DFT results

We ran r2SCAN+rVV10 on beryllium-doped wurtzite ZnO (25% of cation sites) ((0001) film, ε_xx = ε_yy = +2%, single SQS cell (Zn36Be12O48)) and found that its calculated density is 5.326 g/cm³, its effective polar phonon frequency normal to the c axis is 429 cm^-1 and its effective frequency of polar phonons polarized along c is 404 cm^-1.

When a free-standing (100) film of 8 cation layers cut from tetragonal (P42/nmc) Hf0.5Zr0.5O2 (indexed on a 3.6 × 3.6 × 5.2 Å cell, Hf and Zr in alternate planes, with 3 H2O taken up on each face per 37 Å² cell) is calculated with PBEsol on r2SCAN+rVV10 geometries (remark: not checked against measurements; it may have no barrier to the lower form; only metastable), the relative energy ΔE taking the bulk m-phase (P21/c) and isolated H2O at 0 K as zero is 18.7 meV per cation.

When the elementary step CCHCHCHCHCO* + * → CHCHCHCHC* + CO* on Rh(111) is calculated with harmonic transition-state theory on r2SCAN+rVV10//rev-vdW-DF2 (remark: the same calculation in rev-vdW-DF2 missed its lab check on barriers; the slab's lower magnetic state isn't used), the 200 °C forward rate constant, log10(k/s⁻¹) is 5.3, the 300 °C forward rate constant, log10(k/s⁻¹) is 6.8, the 400 °C forward rate constant, log10(k/s⁻¹) is 7.9 and the log₁₀(k_−1/s⁻¹), reverse step, per site with θ = 1 for each reacting adsorbate, T = 300 °C is -0.8.

When the gas-phase dissociative ionization e⁻ + nHexNH2 → CH3CH2CH2CH2CH2CH2NH + H⁺ + 2 e⁻ (parent molecule: hexylamine) is calculated with PBE0-D3(BJ)//ωB97X-D3(BJ), the thermochemical reaction threshold ΔE(0 K) is 17.71 eV.

We ran DFT-LDA on polar orthorhombic (Pca21) Hf0.5Zr0.5O2 with Y on 12.5% of the cation sites and Nb on 12.5% of the cation sites (zero stress, one Hf12Zr12Y4Nb4O64 special quasirandom structure (SQS)) (remark: not checked against measurements) and found that its orientationally averaged ε_∞ is 5.46.

When tin on the gallium site with added hydrogen near the interface of a-Al2O3 on a-InGaZnO4 (2.5 Å into the a-InGaZnO4 from interface 1) is calculated with HSE06 hybrid DFT (remark: one site in one model; one charge is only metastable; the glass itself may hold the carrier; includes a wider rearrangement of the stack; this method missed its lab check), the thermodynamic transition level ε(+2/0) relative to the valence band maximum of amorphous InGaZnO4 is 3.41 eV.

When KNbO3 with the perovskite structure ((001)-oriented film under 0% biaxial strain, space group R3m, pseudocubic setting with a ≤ b) is calculated with PBEsol on r2SCAN+rVV10 geometries (remark: not checked against measurements), the average potassium Born charge along a is 1.16 e, the average K Born charge Z* parallel to b is 1.16 e, the mean K Born charge Z* parallel to the c axis is 1.16 e, the average niobium Born charge along a is 7.99 e, the average Nb Born charge Z* parallel to b is 7.99 e and the mean Nb Born charge Z* parallel to the c axis is 7.97 e.

When wurtzite Al0.75Sc0.25N with Mg on 4.17% of the cation sites and Si on 4.17% of the cation sites (stress-free, one quasi-random Al32Sc12Si2Mg2N48 cell) is calculated with DFT (PBEsol) (remark: not checked against measurements), the a-axis lattice parameter is 3.230 Å and the lattice constant c is 4.989 Å.